First-principles data

crystal & symmetry & functional & magnetisation μ0M [T] & spin polarisation at the Fermi level [%] \\
\hline
double perovskite IrGdSr2O6 & - & r2SCAN & 0.42 & 100 \\
GaCo6La12 & #204 & r2SCAN & 0.016 & -8 \\